Simulation summary

According to r²SCAN on r²SCAN+rVV10 geometries, reacted SiH4 (split into SiH3 (on Ni and Si) and H (on Si)) on bare (010) surface of NiSi (space group Pnma, b < a and b < c) (at a coverage of 0.89/nm²) (remark: the thin slab distorts; the surface is metastable, as it has a lower form; other products may be lower) has a work function after adsorption of 4.53 eV.
At the r²SCAN on r²SCAN+rVV10 geometries level, reacted RuCpEt(CO)2 (split into C8H10ORu (on Ru) and CO (on Ru)) on bare Ru(0001) (coverage 0.99 per nm²) (remark: other products may be lower) shows a work function after adsorption of 4.18 eV.